transition-state theory on optB88-vdW//r2SCAN+rVV10 (no better than guessing on published processes) predicts that the initial uptake of tetrakis(tert-butoxo)hafnium after the inhibitor 3-hexyne (100 Pa; a layer with a one-molecule gap in each cell wherever it stays) on pristine Ru(0001) compared to a-HfO2 with a surface OH density of 6.7 per nm² (p_precursor = 10 Pa) (remark: r2SCAN+rVV10 missed its lab check on sticking probabilities; first steps on ideal surfaces, not a film's selectivity; one patch of a glass that a learned potential made; this approach missed its lab check on selectivity; uptake on Ru(0001) is rough) has a log10 of the uptake rate on Ru(0001) over that on HfO2 (150 °C) of -14.4, a log10 of the uptake rate on Ru(0001) over that on HfO2 (250 °C) of -13.5 and a log10 of the uptake rate on Ru(0001) over that on HfO2 (350 °C) of -12.8.